With HISS, we obtain for the (001) surface of Co2Pt2Cu3 in C2/m (11.9 Å film) an electron work function of 4.09 eV.
With DFT-r2SCAN, we obtain for a (010) slab of Sb4Sc5Se in Immm (8.6 Å film) a computed band gap Eg of 0.00 eV.
Calculations on ZnGeP2 in C2 with DFT-HSE06 yield an effective mass of electrons of 0.18 mₑ.
With DFT-HSE06, we obtain for PdPtSi in Pnma an electronic density of states near the Fermi level (within about 0.4 eV) of 0.144 states/eV per atom.
Calculations on a neutral F interstitial in BiF6Na in R-3 (32-atom cell) with r²SCAN+D3(BJ)-ATM yield a net spin magnetisation per cell of 1 Bohr magnetons and a highest spin magnetic moment among all atomic sites of 0.541 Bohr magnetons.
Calculations on Ag substituting for Hg in Mg3HgZn2Te6 in P3m1 (1 in 4) with DFT-r2SCAN yield a unit-cell edge length a of 4.468 Å, a unit cell dimension c of 22.29 Å, a doped-site bond distance d_avg, averaged over the 4 nearest neighbours of 2.757 Å and a per-atom volume change ΔV/V0 of -0.634 %.
Calculations on Sn at the Nb position in Nb3Te4 in P63/m (1 in 12) with r²SCAN+SOC (remark: doubtful: it includes the strain energy of another functional's geometry) yield a ΔE_sub of 2.28 eV.
Calculations on BaGe2Sb2 in C2/m with DFT-r2SCAN yield a mean atomic volume of 30.5 Å³ per atom.
Calculations on a sheet of CdI2-type CaI2 in P-3m1 (4 layers) with r²SCAN+D3(BJ) yield an ionization potential (IP) of 6.84 eV.
With DFT-r2SCAN, we obtain for Zr4TaN4 in I4/m an electronic density of states near the Fermi level (within about 0.2 eV) of 0.283 states/eV per atom.
With HISS+SOC, we obtain for BiIn3Sb2Te9 in P1 a computed largest energy gap near the Fermi level of 0.380 eV and a computed energy gap between occupied and unoccupied states of 0.380 eV.
With DFT-PBEsol, we obtain for the neutral Ta vacancy (site 2 of 2) in C3CrTaTi in Cm (24-atom cell) an electronic density of states near the Fermi level (within about 0.4 eV) of 0.430 states/eV per atom, a net spin magnetisation per cell of 0.000 Bohr magnetons and a highest spin magnetic moment among all atomic sites of 0.000 Bohr magnetons.